First-principles data

ScAl(BO3)2 in R-3; DFT (r2SCAN); density 3.53 g/cm3; signed distance to the hull of all other phases (positive above) 2 meV/atom; cohesive energy 6.82 eV atom⁻¹
BaS2 in C2/c; DFT-PBE; density 3.72 g/cm3; signed distance to the hull of all other phases (positive above) -22 meV/atom; cohesive energy 4.12 eV atom⁻¹ [experimental value: density = 3.84 g/cm³ (YbS2 type, single crystal, X-ray density, X-ray diffraction)]
silver iron sulfide (AgFeS2) in #122; DFT (r2SCAN); net magnetic moment μ 0.00 μB/atom
KSmZrO4 in Pc; r²SCAN+rVV10; density 4.49 g/cm3; signed distance to the hull of all other phases (positive above) 108 meV/atom
lithium barium phosphate (LiBaPO4) in #82; DFT (r2SCAN); ΔEf -2.91 eV atom⁻¹
Na3Li5F8 in F222; DFT-PBEsol; theoretical min. direct gap 7.37 eV
WCoIr2 in #63; DFT (r2SCAN); density 19.03 g/cm3; signed distance to the hull of all other phases (positive above) 25 meV/atom; cohesive energy 6.99 eV atom⁻¹; electronic density of states at the Fermi level N(EF) 0.49 per eV per atom
AgHg2AuO4 in P-1; vdW-DF3-opt2; ΔEf -0.31 eV atom⁻¹